Simulation summary

Q: What does a mean-field microkinetic model on rev-vdW-DF2 (worse than guessing on published processes) give for thermal ALD of Ni2Si on Ni-terminated δ-Ni2Si(100) (axes b < a < c) from Ni(iPr-amd)2, then Si2H6 (doses: 10 Pa for 2 s then 100 Pa for 10 s, with 5 s purges, iPr-amd: N,N'-diisopropylacetamidinate) (remark: this model missed its lab check; growth from the precursor alone may be false; the model has no sink for the precursor's carbon, so any that stays limits growth; saturation is unsure, as dense layers rebuild the surface; unlimited, CVD-like growth from an endless supply of gas, off the film's composition, with solid C favoured; the precursor alone deposits more if its residues can form a compound; not yet steady)?
A: The net Ni growth per cycle at 200 °C is 1.3 atoms/nm² and the net Si growth per cycle at 200 °C is 2.7 atoms/nm².

Task: estimate the result of a mean-field microkinetic model on r²SCAN+rVV10//rev-vdW-DF2 (worse than guessing on published processes) for thermal ALD of NiSi on the Ni/Si-terminated NiSi(010) surface (axes b < a < c), with Ni(N,N,N′,N′-tetramethylethylenediamine)Cl2 as the first and SiH3N(CH3)2 as the second reactant (doses: 10 Pa for 2 s then 100 Pa for 10 s, with 5 s purges, tmeda: tetramethylethylenediamine) (remark: this model missed its lab check; growth from the precursor alone may be false; the model has no sink for the precursor's carbon, so any that stays limits growth; some by-products' volatility is assumed; the precursor may be bound too weakly, as this method favours another spin; saturation is unsure, as dense layers rebuild the surface; no growth of NiSi, with solid Si3N4 favoured; that may be false, as this functional puts deposition too far uphill; not yet steady).
Answer: net Ni growth per cycle at 100 °C 0.00 atoms/nm² and net Si growth per cycle at 100 °C 0.00 atoms/nm²

Task: estimate the result of a mean-field microkinetic model on rev-vdW-DF2 (worse than guessing on published processes) for thermal ALD of Ni on Ni(111) from Ni(dmap)2, then N2O (doses: 10 Pa for 2 s then 100 Pa for 10 s, with 5 s purges, dmap: 1-dimethylamino-2-propoxide) (remark: this model missed its lab check; may miss an oxide, with no Hubbard U; the model has no sink for the precursor's carbon, so any that stays limits growth; unlimited, CVD-like growth from an endless supply of gas, with solid C favoured).
Answer: net Ni growth per cycle at 300 °C 42 atoms/nm² and net Ni growth per cycle at 400 °C 69 atoms/nm²